* ZrPtNi2Si4 (Pm): WC (remark: doubtful: it includes the strain energy of another functional's geometry) ΔHf -0.52 eV atom⁻¹
* ScInN2 (P4/mmm): LDA ΔHf -1.10 eV atom⁻¹
* HfNbSi4 (F222): GGA-PBE ΔHf -0.53 eV atom⁻¹
* Ca2FePd2Sb4 (I4/mmm): GGA-PBE ΔHf -0.57 eV atom⁻¹
* Al5GaN6 (P3m1): GGA-PBEsol ΔHf -1.32 eV atom⁻¹
* CaZrCd4Sb4 (P2/m): GGA-PBE (remark: doubtful: it includes the strain energy of another functional's geometry) ΔHf -0.19 eV atom⁻¹
* SrAl2HfO6 (P4/mmm): MACE-MPA-0 (machine-learned potential) ΔHf -3.05 eV atom⁻¹
* InGa6As7 (R3m): PET-MAD-S 1.6+D3(BJ) (machine-learned potential) ΔHf -0.42 eV atom⁻¹